Calculated properties

Fe2Pd6Ag [C2/m], (100) surface, 8.1 Å film; HSE12s; density of states within about 0.2 eV of the Fermi level: 0.307 states/eV per atom; spin polarisation near the Fermi level: -17.71 %; largest spin moment on one atom: 3.886 μB
Ta2Ru [I4/mmm, No. 139], (001) slab, film 19.3 angstroms in thickness; DFT-PBEsol; density of states within about 0.2 eV of the Fermi level: 1.083 states/eV per atom
La2Fe3 [P-3m1, No. 164], point defect Ru_{Fe} (6-fold site), 1-in-18 replacement; DFT-PBEsol; density of states within about 0.4 eV of the Fermi level: 1.249 states/eV per atom; spin polarisation near the Fermi level: -0.47 %; net spin moment of the cell: 22.23 μB; largest spin moment on one atom: 1.705 μB
Ga3Al5As4Sb4 [R3m, No. 160], point defect Si_{Sb} (site 4 of 4), 1-in-12 replacement; r²SCAN+rVV10 (remark: doubtful: it includes the strain energy of another functional's geometry); substitution energy: 1.08 eV
PtSe2Br2, neutral Br vacancy in a sheet, 20-atom cell; DFT-PBEsol; net spin moment of the cell: 1 μB; largest spin moment on one atom: 0.327 μB
CuH3NCl [I2_13, No. 199], neutral point defect Vac_{Cl}, cell size N_atoms = 48; r²SCAN+D3(BJ)-ATM; calculated widest gap near the Fermi level: 0.968 eV; calculated gap between filled and empty levels: 0.672 eV
Ta3TiC3Si [Cm, No. 8], neutral point defect Vac_{C} (next to 4 Ta and 1 Ti), vs. pure elements, 24 atoms/cell; DFT-PBEsol; defect formation energy: 1.73 eV
CsCaInBr6 [P312, No. 149]; DFT-HSE06; mean electron mass: 0.70 electron masses
ZnBiInS4 [Imma, No. 74], neutral point defect Vac_{Zn}, cell size N_atoms = 28; r²SCAN+D4 (remark: doubtful: the moment doesn't fit the electron count, so bands are partly filled on this k-mesh); net spin moment of the cell: 0.870 μB; largest spin moment on one atom: 0.063 μB
YSO [Cmce, No. 64]; DFT-PBEsol; bulk modulus: 111 GPa
W4MoC5 [P-6m2, No. 187], point defect O_{C} (site 1 of 3), 20% O doping; DFT-r2SCAN; lattice constant a: 2.887 Å; lattice constant c: 15.64 Å; mean distance from the doped site to its 6 nearest neighbours: 2.433 Å; change in volume per atom: 8.569 %
Y3Sc5C2N2S4 [Cm, No. 8]; OFR2 (remark: doubtful: it includes the strain energy of another functional's geometry); energy of mixing from Y4CNS2 and Sc4CNS2 in the P2/m structure: 32.84 meV/atom